With PET-OMat-S (machine-learned potential), we obtain for ZrPdSi$_2$ (space group Pmn2$_1$) a lowest optical phonon at the zone centre (negative if imaginary) of 95.71 cm⁻¹. Calculations on zinc-blende cadmium sulfide (space group F$\bar{4}$3m) with MACE-MPA-0+D3(BJ) (machine-learned potential) yield a shear modulus (Hill average) of 12.13 GPa, a Young's modulus (Hill average) of 33.96 GPa, an elastic constant C11 of 63.15 GPa, an elastic constant C12 of 53.62 GPa, an elastic constant C44 of 22.22 GPa and a Poisson's ratio (Hill average) of 0.400. Experiment gives CdS (P63mc) a shear modulus of 15 GPa. Experiment gives CdS (hexagonal, P63mc) a Young's modulus of 42 GPa (polycrystal, 293 K) and a Poisson's ratio of 0.38 (polycrystal, 293 K).